With r²SCAN-D4//ωB97X-D3(BJ), we obtain for the gas-phase dissociation Zn(CH2SiMe3)Cl → Zn(CH2SiMe3) + Cl (remark: not checked against measurements) a bond dissociation energy at 0 K of 4.64 eV.
With DFT-LDA, we obtain for perovskite-phase SrTiO$_3$ with Ca occupying 4 of the Sr sites in 8 formula units (one quasi-random cell, (001) film at +3% biaxial strain, space group Pm, pseudocubic axes a ≤ b, single domain at 0 K and fixed strain) (remark: the same calculation in r2SCAN+rVV10 missed its lab check; the perovskite cell's tilts and polarity may come from its cation order; for one orientation of the dopants; the cell is polar, so this may be a frozen ferroelectric's response; omits the quantum motion that keeps real SrTiO3 non-polar) a permittivity between fields of ±1 MV/cm (normal to the film) of 45.8, a polarization induced by 1 MV/cm (normal to the film) of 3.97 μC/cm² and an energy density stored at 1 MV/cm (normal to the film) of 1.98 J/cm³.
With r²SCAN-D4//ωB97X-D3(BJ), we obtain for gaseous Mo(NtBu)2H2 (name: bis(tert-butylimido)dihydridomolybdenum) (remark: not checked against measurements) a vertical ionization energy of 8.46 eV, an adiabatic ionization energy of 7.91 eV, a vertical electron affinity of 0.70 eV, an adiabatic electron affinity of 1.22 eV and an anion vertical detachment energy of 1.70 eV.
Calculations on the (111) intrinsic stacking fault in germanium (Ge) (space group Fd$\bar{3}$m) (n-type, carrier concentration 2×10²⁰ cm⁻³) with PBEsol on r²SCAN geometries (remark: not checked against measurements) yield a fault energy of 70.0 mJ/m².
With PBE0-D3(BJ)/SMD//B3LYP-D4, we obtain for the aqueous reaction H2O + Ge(SiH3)3(SiH2OH) → SiH2(OH)2 + GeH(SiH3)3 (undissociated molecules at 1 mol/L in pure water, no explicit solvent) (remark: checked against only a few measurements) a Gibbs energy of reaction at 25 °C of -71.8 kJ/mol.
With hybrid DFT (HSE06), we obtain for a defect pair of a Si substitutional on Hf and a F substitutional on O in ferroelectric orthorhombic hafnium dioxide (minimum-energy configuration at every charge state) (remark: not checked against measurements) a relaxation volume (charge +1, Fermi level at the valence band top) of 4.8 Å³, a relaxation volume (charge +1, Fermi level at the conduction band bottom) of 6.2 Å³, a slope of the formation energy with tensile biaxial strain in the (001) plane (charge +1, Fermi level at the valence band top) of -91 meV/% and a slope of the formation energy with tensile strain under uniaxial stress along [100] (charge +1, Fermi level at the valence band top) of -77 meV/%.
With B2GP-PLYP-D3(BJ)//ωB97X-D3(BJ), we obtain for the gas-phase dissociation FCO → CO + F (remark: not checked against measurements) a bond dissociation energy at 0 K of 1.51 eV.
Calculations on the gas-phase reaction CH2ICHO → CH2CO + HI with transition-state theory on CCSD(T)//ωB97M-V with Lindemann falloff (remark: the same calculation in ωB97M-V missed its lab check on main-group rates) yield a log10 of the rate constant in s⁻¹ (300 °C, in 100 Pa of N2) of -6.2.
Calculations on the band of the antisymmetric Hf-Cl stretch of Cl bonded to Hf (mixed with the skeletal bend at In bonded to six O; antisymmetric In-O stretch of OH bonded to three In; the lower in wavenumber of 2 such; one mode per cell) at the reacting site after the step O-H* + HfCl4 → O-HfCl3* + HCl on (111)-oriented bixbyite In$_2$O$_3$ with a hydroxylated surface (bridging OH: 3.4 nm⁻²) (supercell cross-section 1.8 nm²) with r²SCAN+rVV10 (remark: such values missed their lab check in r2SCAN+rVV10; the product may have lower forms; less sure, as it couples to atoms that were held) yield a harmonic wavenumber of 301 cm-1 and a harmonic wavenumber with D in place of H of 298 cm-1.
Calculations on the P21/c monoclinic phase of HfO$_2$ with Si dopants occupying 6.25% of cation sites (in-plane cell vectors of the polar phase's (001) plane scaled by -2% biaxial strain, own orientation of lowest energy, one special quasi-random Hf$_{30}$Si$_2$O$_{64}$ cell) with r²SCAN+rVV10 yield an effective coordination number of Si of 5.4, a mean bond length of Si of 1.813 Å, an effective coordination number of Hf of 6.5, a mean bond length of Hf of 2.106 Å, an effective coordination number of O of 3.2 and a mean bond length of O of 2.075 Å.
With HSE06 on r²SCAN geometries, we obtain for an In atom (neighbours O at 2.09, 2.10, 2.11, 2.13, 2.23 and 2.31 Å; nearest metal Ga at 2.99 Å; 2.71 Å from the defect) at interstitial H (charge 0; as H on metal; nearest metals Ga at 1.9 Å, Ga at 2.5 Å, In at 2.7 Å, Ga at 2.7 Å and In at 2.7 Å) in a-InGaO (In:Ga = 1:1) (remark: a learned potential made the glass; this form is never the stable one in HSE06) a net s spin on the atom (in its PAW sphere) of -0.002 electrons, a net p spin on the atom (in its PAW sphere) of -0.003 electrons and a net d spin on the atom (in its PAW sphere) of -0.001 electrons.
Calculations on the reaction SiHI2* → SiHI* + I* on Si-terminated IrSi(011) (axes b < a < c) with harmonic transition-state theory on rev-vdW-DF2 (remark: this method missed its lab check on barriers) yield a log10 of the forward rate constant in s⁻¹ (200 °C) of 12.0, a log10 of the forward rate constant in s⁻¹ (300 °C) of 12.1, a log10 of the forward rate constant in s⁻¹ (400 °C) of 12.2 and a log10 of the backward rate constant in s⁻¹ (300 °C, per site at unit coverages) of 8.3.
With RPBE on rescaled r²SCAN geometries, we obtain for a suspended (101)-oriented film, 0.59 nm in thickness, of moly disilicide (MoSi$_2$) (space group I4/mmm) (6 atomic layers, Si termination top and bottom, bulk-truncated d$_{12}$(Si–Mo) = 0.99 Å, ordered F adatoms (7.4 nm⁻²) on the top face only, 300 K, I ∥ [1$\bar{1}$$\bar{1}$]) (remark: not checked against measurements) a ballistic conductance per width (Fermi level shifted by -0.2 eV) of 2.26 G₀/nm, a ballistic conductance per width (Fermi level shifted by -0.1 eV) of 2.58 G₀/nm, a ballistic conductance per width (Fermi level shifted by +0.1 eV) of 2.69 G₀/nm and a ballistic conductance per width (Fermi level shifted by +0.2 eV) of 2.30 G₀/nm.
With DFT (r2SCAN), we obtain for an O atom (bonded to 3 Ga; 3.49 Å from the defect) at interstitial H (charge -1; as H on metal; nearest metals Ga at 1.6 Å, In at 2.5 Å, Ga at 3.0 Å, Ga at 3.2 Å and Ga at 3.5 Å) in a-InGaO (In:Ga = 1:5) (remark: not checked against measurements; a learned potential made the glass; usually not the lowest form at this charge; without the cell's charged background, about 0.2 eV higher per unit of positive charge; with the core hole its sign may differ) an initial-state O 1s binding-energy shift (relative to its element's mean in the defect-free film) of -0.66 eV and an initial-state O 1s binding-energy shift (relative to the same atom without the defect) of -0.33 eV.
Calculations on the reaction Al(N(CH3)2)(CH3)2* → Al(N(CH3)2)(CH3)* + CH3* on Mo(110) with harmonic transition-state theory on optB88-vdW//rev-vdW-DF2 (remark: the same calculation in rev-vdW-DF2 missed its lab check on barriers; no saddle, as the path falls straight to the products) yield a log10 of the backward rate constant in s⁻¹ (300 °C, per site at unit coverages) of 8.5 and a log10 of the reaction probability per collision from the gas (300 °C) of 0.0.
With DFT (r2SCAN), we obtain for an interstitial Ru atom in organosilicate glass (SiCOH) with one methyl per three Si atoms (charge q = +1, average of all cells) (remark: not checked against measurements; the glass is a bond-switching model) a barrier to migrate 10 Å from its lowest site of 0.63 eV.
With LDA on r²SCAN geometries, we obtain for glide by [001] on the (100) slip plane of CuBe (space group Pm$\bar{3}$m) (remark: not checked against measurements) a unstable stacking fault energy (relaxed only along the normal) of 1812 mJ/m².
Calculations on an As atom (bonded to 4 Ga at 2.46 Å; 9.2 Å into the GaAs from the interface) in a stack of coherently strained AlAs on GaAs(001) with HSE06 ΔSCF (remark: atoms' shifts narrowly missed their lab check; one small model of the interface) yield a core-level As 3d binding-energy shift (relative to the mean line inside the GaAs) of 0.00 eV.
Calculations on an isolated system of one neutral bromine atom and one neutral tungsten atom (lowest-lying state found, central collision (b = 0), energy in the centre-of-mass frame) with scalar-relativistic ωB97M-V (remark: not checked against measurements; lacks spin-orbit coupling, which matters here) yield a distance of closest approach (at 1 eV) of 1.865 Å, a distance of closest approach (at 3 eV) of 1.792 Å, a distance of closest approach (at 10 eV) of 1.640 Å, a distance of closest approach (at 30 eV) of 1.434 Å and a distance of closest approach (at 100 eV) of 1.167 Å.
Calculations on CO adsorbed on Ir(111) precovered with 3.9 CO per nm² (1.03 nm² cell) with RPBE//rev-vdW-DF2 (remark: the same calculation in rev-vdW-DF2 missed its lab check on clean surfaces) yield an adsorption energy (negative if bound) of -1.42 eV and a change in adsorption energy from the clean surface (positive if weaker) of 0.38 eV.
With PW6B95-D3(BJ)//ωB97X-D3(BJ), we obtain for the product complex of the vapor-phase ligand redistribution Ga(CH$_3$)$_3$ + AlH$_3$ → GaH(CH$_3$)$_2$ + AlH$_2$(CH$_3$) (multiplicity = 1) (remark: not checked against measurements) an enthalpy at 298 K relative to the separated reactants of -140.4 kJ/mol.
With ωB97M-V//ωB97X-D3(BJ), we obtain for gaseous RuH2(CO)⁺ (rearranged, cation of: carbonyldihydridoruthenium) (remark: a ground state's spin is unsure) a ground-state spin multiplicity of 2.
Calculations on an O atom (neighbours Zn at 1.93 Å (which has 4 O), Zn at 1.96 Å (4 O), Zn at 1.98 Å (3 O), Zn at 2.01 Å (4 O); 2.6 Å from the defect) at an O vacancy holding one H (charge +1; as H on metal; the missing O was bonded to 1 In and 3 Zn; nearest metals Zn at 1.7 Å, Zn at 1.9 Å, In at 2.2 Å, Zn at 2.5 Å and Ga at 3.6 Å) in amorphous multicomponent oxide with In, Ga and Zn cations in a mole ratio of 1:1:4 with HSE06 on r²SCAN geometries (remark: such values missed their lab check; a learned potential made the glass) yield a quadrupole coupling C_Q of ¹⁷O of 1.73 MHz and a field-gradient asymmetry η of 0.21.
With B2GP-PLYP-D3(BJ)//ωB97X-D3(BJ), we obtain for the gas-phase dissociative ionization e⁻ + TaO(OMe) → Ta(OMe) + O⁺ + 2 e⁻ (remark: not checked against measurements; spin-contaminated) a thermochemical threshold energy at 0 K of 21.96 eV.
With r²SCAN on r²SCAN+rVV10 geometries, we obtain for the reaction Si-N + HF → Si-F + H-N of one molecule with one Si-N bond in SiOCN glass (H atomic fraction 11%, model stoichiometry Si$_{40}$O$_{40}$N$_{18}$C$_{10}$H$_{14}$) (for one 1.73 Å bond between the attacked Si (bound to 3 O, 1 N) and the leaving N (bound to 1 H, 2 Si, at 116° and 116° to the bond), selected for a low-energy transition state) (remark: not checked against measurements; the glass is a bond-switching model) an energy of the molecule beside the bond before it reacts (relative to the free gas and the empty glass) of -0.70 eV.
Calculations on Sb-doped 4H-SiC (P6₃mc, 1.3×10²¹ cm⁻³, 2.78% of Si sites substituted) (ordered array of neutral impurities on quasi-cubic (k) sites, 4 nearest-neighbor C, pure host's r2SCAN lattice, local symmetry 3m, spin-orbit coupling neglected) with HSE06 on r²SCAN geometries (remark: not checked against measurements; another form is close in energy, and other methods may prefer it) yield a band velocity relative to the undoped band's (corrected for the array's band folding, at the Fermi surface) of 1, a spectral weight kept by the unfolded band (at the Fermi surface) of 98 %, a share of the band on Sb (at the Fermi surface) of 7.4 % and a share of the band on the replaced atom before doping (at the Fermi surface) of 1.9 %.
With harmonic transition-state theory on optB88-vdW//rev-vdW-DF2, we obtain for the surface reaction MoF$_5$* + SiCl$_3$* ⟶ MoF$_4$* + SiCl$_3$F* on the Si-terminated Mo$_3$Si(110) slab (remark: the same calculation in rev-vdW-DF2 missed its lab check on barriers; a bond is so stretched that an adsorbate may be little more than its pieces; further bonds break past the saddle) a log10 of the backward rate constant in s⁻¹ (300 °C, per site at unit coverages) of 5.6.
Calculations on atomic H adsorbate on the Si termination of PtSi(011) (b < a < c) with rev-vdW-DF2 (remark: this method missed its lab check) yield a formation energy (against H2(g)) of -0.64 eV.
With r²SCAN+rVV10, we obtain for tetragonal (P42/nmc) HfO2 with Ce on 12.5% of the cation sites, with the dopants filling adjacent cation planes in turn, normal to the polar phase's b axis (stress-free, Hf28Ce4O64 cell) (remark: not checked against measurements) a Hill bulk modulus of 200 GPa and a Hill shear modulus of 61 GPa.
Calculations on substitutional N at the O site in amorphous InGaZnO$_4$ quenched at 270 K/ps (site: O, original bond lengths: O–Zn 1.87 and 1.98 Å, O–In 2.08 and 2.22 Å) with DFT (r2SCAN) (remark: a learned potential made the glass; not checked against measurements, and a related check on crystals missed; a single hole may be bound too weakly; one site in one model; includes a lasting rearrangement of the glass) yield a transition level below conduction band (+1/0) of 0.29 eV and a transition level above valence band (+1/0) of 0.95 eV.
With hybrid DFT (HSE06), we obtain for an O₂Si≡Si• centre near the SiO$_2$/Si(111) interface (1.4 Å into the amorphous SiO2 from interface 1, total charge 0, reaction: Si• + H2 → Si-H + H) (remark: one path at one site in one model; the released atom ends up bonded, not free; an end point may not be fully relaxed; more than one step, with one saddle converged; this method missed its lab check) an energy of the transition state relative to the neutral dangling bond alone and H2 in the gas of 0.66 eV.
Calculations on the gas-phase reaction CH3C(CH2)OH → CH2CCH2 + H2O with ωB97M-V//PBE0-D3(BJ) (remark: this method missed its lab check on main-group barriers) yield an activation enthalpy at 298 K (one step) of 327.6 kJ/mol.